Calculated properties

With r2SCAN with semicore states, we obtain for a Zn atom (bonded to 4 O at 1.94 to 2.01 Å) in a-InZnO (In:Zn = 1:5) (quenched structure 4, no defects) (remark: such values missed their lab check; a learned potential made the glass) a quadrupole coupling C_Q of ⁶⁷Zn of 22.1 MHz.
With HSE06 on r2SCAN geometries, we obtain for a Zn atom (bonded to 4 O; 3.34 Å from the defect) at interstitial H (charge +1; as a hydroxyl; nearest metals Ga at 2.4 Å, Zn at 2.5 Å, Ga at 2.5 Å, Ga at 2.6 Å and Zn at 3.3 Å) in a-GaZnO (Ga:Zn = 2:1) (remark: such values missed their lab check; a learned potential made the glass; the sign means little, as η is near 1) a quadrupole coupling C_Q of ⁶⁷Zn of -19.8 MHz.
Calculations on a Zn atom (bonded to 5 O; to 4 O without the defect; 2.45 Å from the defect) at interstitial H (charge -1; as a hydroxyl; nearest metals Zn at 2.5 Å, Ga at 2.5 Å, Zn at 2.5 Å, Ga at 2.7 Å and Zn at 3.0 Å) in non-crystalline In–Ga–Zn oxide with [In]:[Ga]:[Zn] = 1:3:6 with HSE06 on r2SCAN geometries (remark: such values missed their lab check; a learned potential made the glass; metals trap two of the electrons, and in HSE06 such forms are almost never as stable as charge +1; includes a lasting rearrangement of the glass) yield a quadrupole coupling C_Q of ⁶⁷Zn of 21.6 MHz.
With HSE06 on r2SCAN geometries, we obtain for a Zn atom (bonded to 5 O; to 4 O without the defect; 3.78 Å from the defect) at interstitial H (charge -1; as H on metal; nearest metals Zn at 1.6 Å, In at 2.6 Å, Zn at 2.7 Å, Ga at 3.1 Å and Zn at 3.1 Å) in non-crystalline In–Ga–Zn oxide with [In]:[Ga]:[Zn] = 5:1:6 (remark: such values missed their lab check; a learned potential made the glass; usually not the lowest form at this charge; includes a lasting rearrangement of the glass) a quadrupole coupling C_Q of ⁶⁷Zn of -14.8 MHz.
Calculations on a Zn atom (bonded to 4 O; 3.95 Å from the defect) at an O vacancy holding one H (charge -1; as H on metal; the missing O was bonded to 1 In, 1 Ga and 1 Zn; nearest metals Ga at 1.5 Å, Zn at 1.9 Å, In at 2.0 Å, Zn at 3.4 Å and Zn at 3.7 Å) in amorphous In-Ga-Zn oxide (In:Ga:Zn = 2:1:2) with DFT-r2SCAN (remark: such values missed their lab check; a learned potential made the glass; it may ionize in a larger cell; metals trap two of the electrons, and in HSE06 such forms are almost never as stable as charge +1) yield a quadrupole coupling C_Q of ⁶⁷Zn of -24.7 MHz and a field-gradient asymmetry η of 0.36.
Calculations on a Zn atom (bonded to 3 O; 3.90 Å from the defect) at an O vacancy (charge 0; the missing O was bonded to 3 Ga; nearest metals Ga at 1.4 Å, Ga at 1.6 Å, Ga at 2.6 Å, Ga at 3.3 Å and Ga at 3.3 Å) in amorphous Ga-Zn oxide (Ga:Zn = 5:1) with DFT-r2SCAN (remark: such values missed their lab check; a learned potential made the glass; includes a lasting rearrangement of the glass) yield a quadrupole coupling C_Q of ⁶⁷Zn of 42.0 MHz and a field-gradient asymmetry η of 0.42.
Calculations on a Zn atom (bonded to 4 O at 1.90 to 2.01 Å) in non-crystalline In–Ga–Zn oxide with [In]:[Ga]:[Zn] = 1:1:2 (quenched structure 7, no defects) with LAK on r2SCAN geometries (remark: such values missed their lab check; a learned potential made the glass) yield a quadrupole coupling C_Q of ⁶⁷Zn of 13.2 MHz.
With HSE06 on r2SCAN geometries, we obtain for a Zn atom (bonded to 5 O; to 4 O without the defect; 2.51 Å from the defect) at interstitial H (charge +1; as a hydroxyl; nearest metals Zn at 2.4 Å, Zn at 2.4 Å, Zn at 2.5 Å, Zn at 2.5 Å and Zn at 2.7 Å) in a-GaZnO (Ga:Zn = 1:5) (remark: such values missed their lab check; a learned potential made the glass) a quadrupole coupling C_Q of ⁶⁷Zn of -20.8 MHz.
With r2SCAN with semicore states, we obtain for a Zn atom (bonded to 4 O at 1.92 to 2.10 Å) in amorphous In-Zn oxide (In:Zn = 1:2) (defect-free, quenched sample 7) (remark: such values missed their lab check; a learned potential made the glass; the sign means little, as η is near 1) a quadrupole coupling C_Q of ⁶⁷Zn of -20.4 MHz.
With r2SCAN with semicore states, we obtain for a Zn atom (bonded to 5 O at 2.00 to 2.12 Å) in amorphous In-Ga-Zn oxide (In:Ga:Zn = 3:2:1) (defect-free, quenched sample 4) (remark: such values missed their lab check; a learned potential made the glass; the sign means little, as η is near 1) a quadrupole coupling C_Q of ⁶⁷Zn of 14.9 MHz.
Calculations on a Zn atom (bonded to 4 O; 3.57 Å from the defect) at an O vacancy (charge +2; the missing O was bonded to 2 Ga and 2 Zn; nearest metals Ga at 1.9 Å, Zn at 2.2 Å, Zn at 2.3 Å, Ga at 3.3 Å and Zn at 3.6 Å) in amorphous Ga-Zn oxide (Ga:Zn = 1:1) with HSE06 on r2SCAN geometries (remark: such values missed their lab check; a learned potential made the glass; includes a lasting rearrangement of the glass) yield a quadrupole coupling C_Q of ⁶⁷Zn of 35.3 MHz.
Calculations on a Zn atom (bonded to 4 O; 3.89 Å from the defect) at an O vacancy (charge 0; the missing O was bonded to 3 In and 1 Zn; nearest metals In at 1.8 Å, In at 2.0 Å, Zn at 2.5 Å, In at 2.7 Å and In at 3.5 Å) in a-InZnO (In:Zn = 1:3) with DFT-r2SCAN (remark: such values missed their lab check; a learned potential made the glass; it may ionize in a larger cell) yield a quadrupole coupling C_Q of ⁶⁷Zn of 26.8 MHz and a field-gradient asymmetry η of 0.37.
Calculations on a Zn atom (bonded to 4 O at 1.93 to 2.05 Å) in amorphous Ga-Zn oxide (Ga:Zn = 1:2) (defect-free, quenched sample 3) with LAK on r2SCAN geometries (remark: such values missed their lab check; a learned potential made the glass) yield a quadrupole coupling C_Q of ⁶⁷Zn of 40.6 MHz.
With HSE06 on r2SCAN geometries, we obtain for a Zn atom (neighbours O at 2.11, 2.11, 2.16 and 2.37 Å; H at 1.59 Å; nearest metal Zn at 2.75 Å; 1.59 Å from the defect) at interstitial H (charge -1; as H on metal; nearest metals Zn at 1.6 Å, Zn at 2.2 Å, Zn at 2.7 Å, In at 2.8 Å and Zn at 3.0 Å) in a-InZnO (In:Zn = 2:1) (remark: such values missed their lab check; a learned potential made the glass; usually not the lowest form at this charge; includes a lasting rearrangement of the glass) a quadrupole coupling C_Q of ⁶⁷Zn of -22.2 MHz and a field-gradient asymmetry η of 0.71.
With LAK on r2SCAN geometries, we obtain for a Zn atom (bonded to 5 O; to 4 O without the defect; 2.55 Å from the defect) at interstitial H (charge -1; as a hydroxyl; nearest metals Zn at 2.3 Å, Zn at 2.5 Å, Zn at 2.5 Å, Zn at 2.6 Å and Zn at 2.9 Å) in non-crystalline In–Ga–Zn oxide with [In]:[Ga]:[Zn] = 1:1:4 (remark: such values missed their lab check; a learned potential made the glass; metals trap two of the electrons, and in HSE06 such forms are almost never as stable as charge +1; includes a lasting rearrangement of the glass) a quadrupole coupling C_Q of ⁶⁷Zn of 18.8 MHz.
Calculations on a Zn atom (bonded to 4 O at 1.97 to 2.00 Å) in amorphous In-Ga-Zn oxide (In:Ga:Zn = 2:1:3) (defect-free, quenched sample 4) with r2SCAN with semicore states (remark: such values missed their lab check; a learned potential made the glass) yield a quadrupole coupling C_Q of ⁶⁷Zn of -10.2 MHz.
With HSE06 on r2SCAN geometries, we obtain for a Zn atom (bonded to 4 O; 3.30 Å from the defect) at an O vacancy (charge +2; the missing O was bonded to 1 In and 2 Ga; nearest metals In at 2.2 Å, Ga at 2.4 Å, Ga at 2.8 Å, Ga at 2.9 Å and Zn at 3.0 Å) in non-crystalline In–Ga–Zn oxide with [In]:[Ga]:[Zn] = 1:3:2 (remark: such values missed their lab check; a learned potential made the glass) a quadrupole coupling C_Q of ⁶⁷Zn of 27.0 MHz.
Calculations on a Zn atom (bonded to 4 O at 1.85 to 2.02 Å) in non-crystalline In–Ga–Zn oxide with [In]:[Ga]:[Zn] = 2:3:1 (quenched structure 7, no defects) with r2SCAN with semicore states (remark: such values missed their lab check; a learned potential made the glass) yield a quadrupole coupling C_Q of ⁶⁷Zn of -18.9 MHz.
Calculations on a Zn atom (bonded to 4 O; 3.77 Å from the defect) at an O vacancy with one H 2.7 Å away (charge -1; as H on metal; the missing O was bonded to 1 In and 2 Zn; the metals nearest to the vacant site are Zn at 1.2 Å, Zn at 1.8 Å, In at 2.3 Å, Ga at 2.9 Å and Ga at 2.9 Å) in amorphous form of InGaZnO$_{4}$ with DFT-r2SCAN (remark: such values missed their lab check; a learned potential made the glass; metals trap two of the electrons, and in HSE06 such forms are almost never as stable as charge +1; the sign means little, as η is near 1) yield a quadrupole coupling C_Q of ⁶⁷Zn of -24.8 MHz and a field-gradient asymmetry η of 0.92.
Calculations on a Zn atom (bonded to 3 O; 3.65 Å from the defect) at an O vacancy holding one H (charge -1; as H on metal; the missing O was bonded to 2 In and 2 Zn; nearest metals Zn at 1.8 Å, Zn at 1.9 Å, In at 2.1 Å, In at 2.6 Å and Zn at 3.7 Å) in non-crystalline In–Ga–Zn oxide with [In]:[Ga]:[Zn] = 3:1:1 with DFT-r2SCAN (remark: such values missed their lab check; a learned potential made the glass; it may ionize in a larger cell; metals trap two of the electrons, and in HSE06 such forms are almost never as stable as charge +1) yield a quadrupole coupling C_Q of ⁶⁷Zn of 19.0 MHz and a field-gradient asymmetry η of 0.24.
Calculations on a Zn atom (neighbours O at 1.97, 2.00, 2.04, 2.11 and 2.13 Å; nearest metal In at 3.10 Å; 2.47 Å from the defect) at interstitial H (charge +1; as a hydroxyl; nearest metals Zn at 2.3 Å, Zn at 2.5 Å, Zn at 2.8 Å, Ga at 3.1 Å and Zn at 3.1 Å) in amorphous In-Ga-Zn oxide (In:Ga:Zn = 3:1:2) with LAK on r2SCAN geometries (remark: such values missed their lab check; a learned potential made the glass) yield a quadrupole coupling C_Q of ⁶⁷Zn of 23.2 MHz and a field-gradient asymmetry η of 0.50.